crystal	system	theory	remark	harmonic frequency [cm⁻¹]
SiO<sub>2</sub> (amorphous, surface OH: 4.1 nm⁻²)	band of the bend of OH bonded to Si (mixed with the Si-O stretch of OH bonded to Si; the lower in wavenumber of 2 such; one mode per cell) at the reacting site after the step O-H* + SiMe3(NMe2) → O-SiMe2(NMe2)* + CH4, computational cell 1.5 nm² in area	PBEsol	such values missed their lab check in r2SCAN+rVV10; one small patch, and a learned potential made the glass; the product may have lower forms	1087